Simulation summary

| Crystal | System | Theory | Remark | Cl 2p3/2 BE (vs. E_vac of the adsorbate-free surface, one-point calibration to experiment) [eV] |
|---|---|---|---|---|
| bare bixbyite Y2O3(111) | Cl atom (bonded to 3 Y of the surface) of reacted MoO2Cl2 (split into ClMoO2 (on O and Y) and Cl (on Y)), coverage 0.52 per nm² | r2SCAN ΔSCF on r2SCAN+rVV10 geometries | its lab check passed, but had no case like this; other products may be lower | 203.18 |